Simulation summary

We ran detailed balance with unit sticking on optB88-vdW//rev-vdW-DF2 on MoO2Br adsorbed on Mo(321) (remark: the same calculation in rev-vdW-DF2 missed its lab check on binding energies; some starts fell apart, so it may be short-lived) and found that its base-10 logarithm of the desorption rate constant in s⁻¹ at 200 °C is -52.3, its base-10 logarithm of the desorption rate constant in s⁻¹ at 300 °C is -39.9 and its base-10 logarithm of the desorption rate constant in s⁻¹ at 400 °C is -31.2.